Computed values

## bare C54-TiSi2(001), C atom (bonded to N and 3 C) of intact adsorbed Ta(NtBu)(NEt2)3, coverage 0.64 per nm²
PBEsol ΔSCF on r2SCAN+rVV10 geometries results
remark: its lab check passed, but had no case like this; the thin slab distorts; the surface is metastable, as it has a lower form; partly dissociated, with a bond stretched by over 18%; at best metastable, as a reacted form is lower; a bond of the surface opens
EB(C 1s) (EF = 0, calibrated to one experimental line): 286.62 eV

## alpha-Al2O3 in R-3c, W on Al's site, net spin 0 μB at charge +3 and 1 μB at charge +2
hybrid DFT (HSE06) results
remark: a lower state was found
(+2/+3) level relative to the valence band maximum: 2.31 eV
(+2/+3) level's depth below the conduction band minimum: 5.80 eV

## SiBr₄ adsorbed on the Si-terminated Mo₃Si(110) surface precovered with 11.8 Si atoms/nm², slab cell with a surface area of 1.35 nm²
rev-vdW-DF2 results
sum of net atomic Bader charges over the adsorbate: -0.02 e
work function change upon adsorption, ΔΦ: -0.15 eV
highest harmonic wavenumber of the adsorbate: 470 1/cm

## clean (1̄11) surface of monoclinic ZrO₂, ordered monolayer of the carboxylic acid C12H24O3 (R-COOH → RCOO* + H*, R = 11-hydroxyundecyl, H* on a surface anion), 2.25 molecules/nm², 1 per cell
r2SCAN+rVV10 on rev-vdW-DF2 geometries results
remark: not checked against measurements
reaction energy per molecule relative to the uncoated surface and gas-phase molecules (negative = favorable): -3.42 eV

## excess fluorine atom in a-Ir₄₅Ta₅₅, in one cell, highest saddle point of the easiest endless diffusion path, with Ta neighbours at 2.06, 2.07, 2.10 and 2.43 Å, ZPE neglected
DFT (r2SCAN) results
remark: not checked against measurements; a site's energy may be too low, if the glass itself settled; a most stable site has a host atom moved to another place, and a lower one may have been missed; the search's rougher settings may have chosen the wrong site or path; an unconverged hop may be higher; for H in metallic glasses such barriers are mostly above the measured ones; a learned potential made the glass
diffusivity activation energy (Ea): 2.01 eV

## amorphous HfO2 with 6.7 OH per nm², C atom (bonded to 3 H and Si; one of 3 alike) of intact adsorbed SiMe3F, coverage 0.84 per nm²
PBEsol ΔSCF on r2SCAN+rVV10 geometries results
remark: not checked against measurements; one small patch, and a learned potential made the glass
core-level C 1s binding-energy shift (relative to C bonded to 3 H and Si in gaseous SiMe3F): -0.92 eV

## InGaZnO₄ glass, reaction In-O + HF → In-F + H-O of one molecule with one In-O bond, for one 2.2 Å bond chosen for a low-energy transition state, attacked In bonded to 5 O, leaving O bonded to 2 Zn and 2 In at 103°, 104° and 105° to that bond
PBE0-D3(BJ) on r2SCAN+rVV10 geometries results
remark: a learned potential made the glass; the molecule falls apart with no barrier
calculated Γ–Γ gap of the periodic cell in the product configuration: 3.34 eV

## amorphous Ga-Zn oxide (Ga:Zn = 1:1), Zn atom (bonded to 4 O; 3.58 Å from the defect) at an O vacancy holding one H (charge -1; as H on metal; the missing O was bonded to 2 Ga and 1 Zn; nearest metals Ga at 1.4 Å, Ga at 2.0 Å, Zn at 2.0 Å, Ga at 3.3 Å and Ga at 3.5 Å)
DFT (r2SCAN) results
remark: such values missed their lab check; a learned potential made the glass; metals trap two of the electrons; includes a lasting rearrangement of the glass
QCC C_Q for Zn-67: 26.7 MHz
asymmetry parameter of the nuclear quadrupole interaction: 0.42

## gaseous WI2, name: tungsten diiodide
binary-encounter-Bethe (BEB) theory on G0W0 levels//ωB97X-D3(BJ) results
remark: not checked against measurements
ionization rate constant Kiz for Maxwellian electrons at Te = 2 eV: 1.2e-15 m³/s
ionization rate constant Kiz for Maxwellian electrons at Te = 3 eV: 8e-15 m³/s
ionization rate constant Kiz for Maxwellian electrons at Te = 5 eV: 4.1e-14 m³/s
ionization rate constant Kiz for Maxwellian electrons at Te = 10 eV: 1.7e-13 m³/s

## V_As–O complex near the interface of Al₂O₃ with Ga-terminated GaAs(001), distance into GaAs from interface 1: 1.7 Å (upper cation-terminated (001) face of GaAs, Al₂O₃ overlayer)
hybrid DFT (HSE06) results
remark: one site in one model; the defect moves or rebonds away from this site; not checked against measurements
Eb vs. free O atom (EF = Ec of GaAs, > 0 if bound): 5.21 eV

## diamond cubic Si, substitutional Te paired with substitutional Se, charge +1, spin 1/2, about C3v symmetry, nucleus: Si with 4 Si at 2.34 to 2.36 Å, 5.79 Å from the atom with the most spin, mean of 3 alike
hybrid DFT (HSE06) results
remark: probably depends on the cell's size; sensitive to the k-mesh
site spin magnetisation (Voronoi-cell integration): 0.005 electrons
Ns↑ − Ns↓ in the atom's PAW sphere: 0.002 electrons
atomic p spin population ρp (PAW sphere): 0.001 electrons

## α-cristobalite SiO₂(101) surface with 4.9 single silanol groups per nm², C atom (in C4H10BO2; bonded to 3 H and C; one of 2 alike) of the adsorbed product of the step O-H* + B(OEt)3 → O-B(OEt)2* + EtOH, coverage 0.61 × 10¹⁴ cm⁻²
HSE06 ΔSCF on r2SCAN+rVV10 geometries results
remark: its lab check passed, but had no case like this; the product may have lower forms
C 1s BE (vs. E_vac of the adsorbate-free surface, one-point calibration to experiment): 290.32 eV